[optB88-vdW//rev-vdW-DF2] SiFN(CH₃)₂* → SiN(CH₃)₂* + F* on the Si/Ti-terminated C54-TiSi₂(131) surface (lattice parameters a < b < c) (remark: the same calculation in rev-vdW-DF2 missed its lab check): energy barrier for the surface reaction from the adsorbed initial state = 0.11 eV
[RPBE//rev-vdW-DF2] cleavage of adsorbed BHOC(CF₃)(CHC(CF₃)(O)) into surface-bound hexafluoroacetylacetonate and BH on the (100) face of rhodium, hfac: hexafluoroacetylacetonate (remark: further bonds break past the saddle): energy barrier for the surface reaction from the adsorbed initial state = 0.78 eV